Simulation summary

DFT-PBEsol predicts that tetragonal BaIn₂Te₄ (P4/nbm) has a C13 of 13.11 GPa, a C33 of 53.55 GPa, a C44 of 12.18 GPa, a Poisson's ratio (Hill) of 0.261, a longitudinal sound speed in the polycrystalline material of 2.640 km s⁻¹ and a transverse elastic wave velocity in the polycrystal of 1.502 km s⁻¹.
DFT-r2SCAN predicts that neutral interstitial B in cubic Ti₃Cu (Pm3̄n) (32-atom simulation cell, Ti-rich chemical potentials) has a formation energy of 0.71 eV.
mTASK gives the tetragonal Zr₂Pd₂AlSb(110) surface (I4̄2d) (film thickness 11.0 Å) (remark: doubtful: the gap is so narrow that the bands may be crossed or inverted) a theoretical minimum vertical band gap of 0.172 eV.
DFT-r2SCAN predicts that Cd-site Pt in Sr2PbO4-type Cd₂SnO₄ (1/8 substitution) has a substitution energy E_sub of 2.50 eV.
DFT-r2SCAN predicts that a neutral vanadium monovacancy in hexagonal V₃Pd₄ (P6/mmm) (28 atoms per supercell) has a density of electronic states g(E) within roughly 0.4 eV on either side of the Fermi level of 0.916 states/eV per atom.
DFT (LDA) predicts that tetragonal TaRh₂Ni (I4/mmm) has a density of electronic states g(E) within roughly 0.2 eV on either side of the Fermi level of 1.027 states/eV per atom and an avg. Fermi velocity v_F of 3.098 10⁵ m/s.
DFT-PBEsol predicts that the tetragonal SrAuZnSi₂(100) surface (I4̄m2) (film thickness 6.4 Å) has a workfunction of 3.86 eV.
vdW-DF-C09 predicts that Hg-site In in tetragonal HgS (P4₂/mnm) (1/16 substitution) (remark: doubtful) has a substitution energy E_sub of -0.41 eV.
DFT-r2SCAN predicts that orthorhombic Ba₂Bi₂O₅ (Pnma) has a crystallographic density D_x of 6.634 g/cm3, a mean nearest-neighbor separation of 2.205 Å, a lattice constant a of 14.76 Å, a unit cell dimension b of 6.476 Å, a lattice parameter c of 8.095 Å and an average distance from Ba to its 6 nearest neighbors of 2.723 Å.
r²SCAN+SOC predicts that the (11-20) surface of Ti4AuC2Sb (P-6m2) (7.8 Å film) has a workfunction of 3.96 eV.
DFT-HSE06 gives the tetragonal Zr₆PtPd(100) surface (I4/mmm) (film thickness 11.7 Å) a density of electronic states g(E) within roughly 0.2 eV on either side of the Fermi level of 0.751 states/eV per atom.
DFT-PBEsol predicts that LaNi2GeN (Cmcm) has a V/N of 14.2 Å³/atom.
DFT-r2SCAN predicts that monoclinic Cs₃KAg₂Sb₂ (Pm) has a lattice constant a of 6.767 Å, a unit cell dimension b of 6.659 Å and a lattice parameter c of 7.519 Å.
mBEEF predicts that a thin (010)-oriented layer of Au₂Ag₆Sb (~13 Å thick, indexed on the ordered crystal's axes) has a density of electronic states g(E) within roughly 0.2 eV on either side of the Fermi level of 0.311 states/eV per atom.
DFT-r2SCAN gives rhombohedral Sc₂Hf₂Co₃ (R3̄m) a density of electronic states g(E) within roughly 0.2 eV on either side of the Fermi level of 0.362 states/eV per atom.
DFT-r2SCAN gives TiNb4 (C2/m) a lattice constant a of 13.82 Å, a unit cell dimension b of 4.611 Å, a lattice parameter c of 2.829 Å, a crystallographic density D_x of 7.821 g/cm3, a mean nearest-neighbor separation of 2.809 Å and a lattice angle β of the conventional cell of 98.86 deg.
WC predicts that tetragonal V₆CrFe (P4/mmm) has a density of electronic states g(E) within roughly 0.4 eV on either side of the Fermi level of 1.065 states/eV per atom.
MVS gives tetragonal YSi₂ a density of electronic states g(E) within roughly 0.4 eV on either side of the Fermi level of 0.412 states/eV per atom.
DFT-r2SCAN gives a neutral Hf monovacancy (13-fold site) in hexagonal Hf₆RuAl₂ (P6̄2m) (27 atoms per supercell) a density of electronic states g(E) within roughly 0.4 eV on either side of the Fermi level of 0.895 states/eV per atom.
EAM (force field) predicts that rhombohedral TaMo₇ (R3̄m) (remark: without LO-TO splitting) has a top zone-centre optical mode of 244 cm-1.
r²SCAN+D3(BJ) predicts that Se-site Sb (site 4 of 7) in trigonal Hf₃Ta₂S₃Se₇ (P3m1) (1/21 substitution) has a density of electronic states g(E) within roughly 0.4 eV on either side of the Fermi level of 0.361 states/eV per atom.
vdW-DF2 predicts that orthorhombic CaLa₂AgAu₅ (Amm2) (remark: doubtful: it includes the strain energy of another functional's geometry) has a heat of formation of -0.70 eV atom⁻¹.
DFT-PBEsol gives a neutral Al monovacancy (site 3 of 5) in orthorhombic GaAl₇N₈ (Amm2) (48-atom host supercell, chemical potentials taken from the elemental phases) (remark: doubtful) a formation energy of 7.96 eV.
DFT-r2SCAN gives the (10-10) surface of Ti3Mo3Al2 (R32) (4.1 Å film) a theoretical energy gap of 0.00 eV.